{"formula": "orthorhombic Sr₂C₃", "sg": "Pnnm, orthorhombic", "xc": "DFT (PBEsol)", "remark": "doubtful", "hole mass (harmonic mean over directions) [m_e]": 1.510}
{"formula": "Lu2Ge2O5", "sg": "P-3m1", "xc": "SG4", "onset of strong absorption (10 per μm) [eV]": 2.150, "reflectance at 589 nm [%]": 25.86, "refractive index at 589 nm": 2.999, "extinction coefficient at 589 nm": 0.434, "refractive index at 193 nm": 2.072, "extinction coefficient at 193 nm": 1.510}
{"formula": "Rb2ZnGeSe4", "sg": "P42/mcm", "xc": "DFT (r2SCAN)", "formation energy [eV per atom]": -0.82}
{"formula": "chalcostibite CuSbS₂", "sg": "Pnma, orthorhombic", "case": "uniaxial [010] strain of -1.2%", "xc": "hybrid DFT (HSE06)", "computed smallest direct gap [eV]": 1.826, "energy relative to the unstrained cell [meV/atom]": 0.851, "uniaxial stress, positive in tension [GPa]": -0.983, "experiment": "unstrained CuSbS2 (Pnma): smallest direct gap = 1.6 eV (300 K, optical absorption)"}
{"formula": "CuMnO2", "sg": "P-1", "case": "+2% biaxial strain in the (001) plane", "xc": "DFT (r2SCAN)", "magnetic moment [μB per atom]": 0.00}
{"formula": "tetragonal NaLaTi₂O₆", "sg": "P4/mmm, tetragonal", "case": "uniaxial [110] strain of -1.6%", "xc": "DFT (PBEsol)", "volume [Å³ per atom]": 11.4}
{"formula": "Ge2STe", "sg": "R3m", "xc": "DFT (PBEsol)", "lowest optical phonon at the zone centre (negative if imaginary) [cm⁻¹]": 43.32}
{"formula": "orthorhombic YCrFeCoC", "sg": "Pmmm, orthorhombic", "case": "-4.5% biaxial strain parallel to (001)", "xc": "DFT (PBEsol)", "volume [Å³ per atom]": 11.2}